Computed values

Within HISS+SOC, trigonal Cu4SSeTe2 in #156 is found to have a calculated band gap of 0.00 eV. Within PBEsol, rhombohedral Ti2Si3C5 in #160 is found to have a mean electron mass of 0.96 m_e.